First-principles data

Calculations on vacant O site near the boundary between non-crystalline Al₂O₃ and non-crystalline SiO₂ (interface 1, depth 4.7 Å into a-SiO₂, 2 silicon neighbors) with HISS (remark: one site in one model; the same calculation in HSE06 missed its lab check) yield an E(+2/0) − E_V, with E_V of amorphous Al₂O₃ of 2.83 eV.
With transition-state theory on PBEsol with r2SCAN+rVV10's prefactor, we obtain for the Mo monomer on Cu(111) with a quarter of the first-layer atoms replaced by Al (remark: not checked against measurements; the added element's arrangement is assumed) a per-path rate constant for hopping in the lowest-barrier direction at 25 °C of 4.5e+08 s⁻¹, a per-path rate constant for hopping in the lowest-barrier direction at 100 °C of 2.2e+09 s⁻¹, a per-path rate constant for hopping in the lowest-barrier direction at 250 °C of 1.4e+10 s⁻¹ and a per-path rate constant for hopping in the lowest-barrier direction at 400 °C of 3.8e+10 s⁻¹.
With r2SCAN meta-GGA, we obtain for an O atom (bonded to 2 In and 1 Zn; 3.69 Å from the defect) at an O vacancy (charge 0; the missing O was bonded to 2 In and 1 Ga; nearest metals In at 1.0 Å, In at 2.2 Å, Ga at 2.9 Å, Ga at 3.4 Å and Zn at 3.7 Å) in a-InGaZnO₄ (cooling rate 270 K/ps) (remark: such values missed their lab check; a learned potential made the glass; the structure isn't a minimum in HSE06) an oxygen-17 quadrupolar coupling C_Q of 5.57 MHz and an EFG asymmetry parameter η of 0.62.
With transition-state theory on rev-vdW-DF2//r2SCAN+rVV10, we obtain for the reaction H2 → H* + H* on RuO₂ (110), bare (A = 1.18 nm², P = 10 Pa) (remark: r2SCAN+rVV10 missed its lab check on barriers; its electronic state is in doubt; r2SCAN+rVV10's magnetism here may be an artefact; the product can fall back, so it assumes a further step that takes 1 s) a log10 of the net rate per site in s⁻¹ at 150 °C, ignoring competing reactions of -0.9, a log10 of the net rate per site in s⁻¹ at 250 °C, ignoring competing reactions of -2.7, a log10 of the net rate per site in s⁻¹ at 350 °C, ignoring competing reactions of -4.0 and a log10 of the net rate per site in s⁻¹ at 450 °C, ignoring competing reactions of -4.9.
With ωB97M-V//r2SCAN+rVV10, we obtain for pyridine adsorbed on bare β-Si3N4(0001) (not dissociated, surface concentration 0.67E14 cm-2) (remark: not checked against measurements; the surface is metastable, as it has a lower form) a ΔE_ads (negative means binding) of -5.31 eV.
Calculations on Ir(211) with adsorbed IrO₂ with r2SCAN+rVV10//rev-vdW-DF2 (remark: the same calculation in rev-vdW-DF2 missed its lab check) yield a binding energy to the surface (negative if bound) of -6.03 eV and a formation energy referenced to solid Ir and gas-phase H₂O and H₂ of 0.83 eV.
With r2SCAN meta-GGA, we obtain for interstitial hydrogen in amorphous indium gallium zinc oxide (In:Ga:Zn = 2:2:1) (site average, E_F at the conduction-band edge, referenced to ½H₂) (remark: a learned potential made the glass; not checked against measurements) a formation energy at charge +1 of -0.90 eV and an E_form at charge -1 (only hydride sites included at charge -1) of 1.31 eV.
With r2SCAN+rVV10, we obtain for CF₂ on a fluorinated bixbyite Y₂O₃(111) slab with 3.1 F in bridging sites per nm² (coverage 0.52 per nm², reacted: split into CF (on O and Y) and F (on Y), 1 C-F bond opened) (remark: not checked against measurements; other products may be lower) an adsorption energy of the reacted state relative to the gas-phase molecule (negative if exothermic) of -3.30 eV.
Calculations on one Ti atom on a free-standing trigonal-prismatic (1H) NbS₂ monolayer missing one S atom from its upper face with rev-vdW-DF2 (remark: the same calculation in r2SCAN+rVV10 missed its lab check) yield a binding energy at the most stable site, relative to the free atom (positive = bound) of 6.35 eV, a saddle-point energy for passing through, measured from the free-atom limit of -4.35 eV, an energy at the most stable site relative to bulk Ti of -0.97 eV, a formation energy of the pass-through transition state, referenced to bulk Ti of 1.03 eV, an energy of the lowest-energy site referenced to the adatom on the pristine sheet of 0.70 eV and a relative energy of the pass-through transition state (zero: adatom on pristine sheet) of 2.70 eV.
Calculations on wurtzite GaN doped with 16.7% Er on the cation sites (relaxed lattice parameters and positions (zero stress), one Ga₄₀Er₈N₄₈ SQS, no configurational averaging) with r2SCAN+rVV10 yield an ECN of Ga of 4.0, an average bond distance of Ga to its bonded neighbors of 1.958 Å, an ECN of Er of 4.0, an average bond distance of Er to its bonded neighbors of 2.195 Å, an ECN of N of 3.8 and an average bond distance of N to its bonded neighbors of 1.977 Å.
With PBEsol on rescaled r2SCAN geometries, we obtain for a free-standing 0.74 nm thick (111) film of NiAl (Pm-3m) (9 atomic layers, both faces Al-terminated, with 7.1 O atoms/nm² adsorbed in an ordered layer on the top face) (remark: not checked against measurements) a [E(slab + n O) − E(slab) − (n/2) E(O₂)]/n without ZPE of -3.01 eV.
With HSE06 hybrid DFT, we obtain for Sn-doped m-ZrO₂ (P21/c), 25 cat% Sn (relaxed lattice parameters and positions (zero stress), one Zr₂₄Sn₈O₆₄ SQS, no configurational averaging) a mean static k value at fixed strain of 19.7, a minimum principal value of the static relative permittivity tensor at fixed strain of 15.4, an ε_2^S (static, ε_1^S ≤ ε_2^S ≤ ε_3^S, principal values) of 19.8 and a highest principal component of the static clamped-strain permittivity of 23.7.
With HSE06-D3//r2SCAN+rVV10, we obtain for AlMe2Cl adsorbed on fluorinated anatase TiO2(101), with 5.2 terminal F and 5.2 bridging F per nm² (not dissociated, surface concentration 0.86E14 cm-2) (remark: not checked against measurements; a bond of the surface opens) an adsorption energy with respect to 1/2 (AlMe2Cl)2(g) of -0.11 eV.
With HSE06 on r2SCAN geometries, we obtain for an O atom (bonded to 2 Ga and 1 Zn; 3.67 Å from the defect) at an O vacancy holding one H (charge -1; as H on metal; the missing O was bonded to 1 In, 1 Ga and 2 Zn; nearest metals Zn at 1.4 Å, Ga at 1.6 Å, Zn at 2.3 Å, In at 2.4 Å and Ga at 3.4 Å) in non-crystalline In–Ga–Zn oxide with [In]:[Ga]:[Zn] = 1:3:2 (remark: such values missed their lab check; a learned potential made the glass; it may ionize in a larger cell; metals trap two of the electrons, and in HSE06 such forms are almost never as stable as charge +1) an oxygen-17 quadrupolar coupling C_Q of 4.50 MHz.
Calculations on an isolated slab with 3 metal-atom layers built from bulk ferroelectric Pca21 HfO₂ in the (110) orientation (uncapped clean surfaces, c-axis polar) with r2SCAN on r2SCAN+rVV10 geometries (remark: not checked against measurements) yield an energy of the uncleaved crystal above the bulk monoclinic phase (space group P21/c) of 61.7 meV per cation.
With rev-vdW-DF2, we obtain for the surface reaction CoCl₂_ads → CoCl_ads + Cl_ads on CoSi(100), Co/Si termination (remark: this method puts whole depositions too far uphill) a ΔE_r (each adsorbed species calculated separately) of 0.47 eV.